Calculated properties

[ωB97M-V//ωB97X-D3(BJ)] gas-phase dissociative ionization e⁻ + SnH2(tBu) → SnH2⁺ (as loosely held pieces) + tBu + 2 e⁻ (remark: not checked against measurements): Eth (thermochemical, 0 K) = 9.04 eV